With DFT-PBEsol, we obtain for TiTa2Mo3 (Cmm2) a softest optical mode frequency at q = 0 (negative if unstable) of 53.99 cm⁻¹, an electron-phonon coupling constant λ of 1.190 and an electron mean free path (EMFP) at 300 K of 4.028 nm.
With r2SCAN+D3(BJ), we obtain for H3SI (R3m) (remark: doubtful: it relaxed to a cell whose proportions differ from the given one's by over 8%) a calculated Eg of 4.10 eV.
Calculations on MgCdSTe (R3m) (+1% biaxial strain in the (0001) plane) with PET-OMAD-S (machine-learned potential) yield an E_strained − E_unstrained of 1.590 meV/atom and a mean in-plane normal stress in the tension-positive convention of 0.866 GPa.
Calculations on SrCaSn2O6 (Pmc2_1) with DFT-HSE06 yield a calculated lowest direct band-gap energy E_dir of 3.924 eV.
Calculations on Hf2VIrO8 (Cmm2) with PET-MAD-S 1.6 (machine-learned potential) yield a mean atomic volume of 11.3 Å3/atom.
With Stillinger-Weber (force field), we obtain for Cd2HgZn2Te5 (R3m) a modulus of rigidity (Hill average) of 18.90 GPa, a Young's modulus (Voigt–Reuss–Hill average) of 50.04 GPa, an elastic stiffness coefficient c11 of 79.20 GPa, an elastic stiffness coefficient c12 of 36.50 GPa, an elastic stiffness coefficient c13 of 30.85 GPa and an elastic stiffness coefficient c33 of 71.96 GPa.
With DFT-PBEsol, we obtain for WMo2Cr (F-43m) a bulk modulus B of 287 GPa.
Calculations on MgCdZn2Te4 (P-42m) with DFT-PBEsol yield a hole effective mass (harmonic mean over directions) of 0.232 m_e, a modulus of rigidity (Hill average) of 17.10 GPa, a Young's modulus (Voigt–Reuss–Hill average) of 45.40 GPa, an elastic stiffness coefficient c11 of 57.08 GPa and an elastic stiffness coefficient c12 of 36.16 GPa.
Calculations on BaPtZn2Ga (I4mm) with DFT-HSE06 yield a softest optical mode frequency at q = 0 (negative if unstable) of 59.45 cm⁻¹.
Calculations on ZrAu2Ga (I4/mmm) with PET-OMAD-S (machine-learned potential) yield a mean atomic volume of 17.7 Å3/atom.
Calculations on Rb5AgC2O6F2 (Pm) with DFT (LDA) (remark: doubtful: it includes the strain energy of another functional's geometry) yield a ΔEf of -2.02 eV/atom.
With HSE06+D3(BJ), we obtain for CuSiO3 (Pmma) (-0.5% biaxial strain in the (001) plane) (remark: not the ground state) a softest optical mode frequency at q = 0 (negative if unstable) of 49.03 cm⁻¹.
With SG4, we obtain for Pb3SnS4 (R-3m) (8 GPa) a softest optical mode frequency at q = 0 (negative if unstable) of 52.59 cm⁻¹.
With PET-OMAD-S (machine-learned potential), we obtain for ZrV2B6 (P6/mmm) a modulus of rigidity (Hill average) of 217.1 GPa, a Young's modulus (Voigt–Reuss–Hill average) of 500.2 GPa, an elastic stiffness coefficient c11 of 578.7 GPa, an elastic stiffness coefficient c12 of 79.01 GPa, an elastic stiffness coefficient c13 of 115.7 GPa and an elastic stiffness coefficient c33 of 398.2 GPa.
With DFT-r2SCAN, we obtain for NbMoSi4C6 (Pmm2) a mass density of 4.532 g/cm3, an average nearest-neighbor distance ⟨dNN⟩ of 1.924 Å, a cell parameter a of 3.140 Å, a b-axis length of 3.158 Å, a c-axis lattice parameter of 13.79 Å and an average of the 4 shortest interatomic distances from the Nb site of 2.074 Å.
Calculations on LiBeSb (P6_3mc) with DFT-HSE06 yield a calculated Eg of 1.29 eV.
Calculations on CsNaLiTaS4 (I-4) (3 GPa) with DFT-HSE06 yield a mean atomic volume of 25.3 Å3/atom.
Calculations on Sr2Co6AlGa3 (P-6m2) with DFT-r2SCAN yield a mean atomic volume of 16.3 Å3/atom.
Calculations on A15 Mo3Sn (Pm-3n) with DFT-PBEsol yield a mean atomic volume of 16.2 Å3/atom.
With MACE-MPA-0+D3(BJ) (machine-learned potential), we obtain for zinc metagermanate (Amm2) a mean atomic volume of 14.6 Å3/atom.
With MACE-MPA-0 (machine-learned potential), we obtain for MgAgInSi (Cm) (remark: without LO-TO splitting) a top zone-centre optical mode of 202 cm⁻¹.
With DFT-r2SCAN, we obtain for CdHg3TeSSe2 (Amm2) a mean atomic volume of 30.0 Å3/atom.
With r2SCAN0, we obtain for Ga2AlP2Bi (I-4m2) (on the lattice of Ga2AlP2Sb) a calculated Eg of 1.50 eV.
With DFT-r2SCAN, we obtain for PtFe2 (Fm-3m) a ΔEf of 0.19 eV/atom.